Simulation summary

Al2SnSe (I-42d) by DFT (PBEsol) => average electron effective mass 0.08 m_0
LiInO2 (I-42d) by BLYP => average electron effective mass 0.34 m_0